DFT results

Nb8FeS9 (P1), middle pair by PET-OMat-S (machine-learned potential) → energy of the pair relative to the two isolated defects -0.088 eV
Al₂₅Te₂P₂₇ (Cm), dopants on nearby sites by BLYP (remark: doubtful: it includes the strain energy of another functional's geometry) → energy of the pair relative to the two isolated defects -0.845 eV
W₅MoS₃Te₉ (P3), dopants on nearby sites by r²SCAN+rVV10 → energy of the pair relative to the two isolated defects 0.008 eV
GaAl₄B₇P₁₂ (P3m1), middle one of the dopant pairs by SCAN+rVV10 (remark: doubtful: it includes the strain energy of another functional's geometry) → energy of the pair relative to the two isolated defects -0.509 eV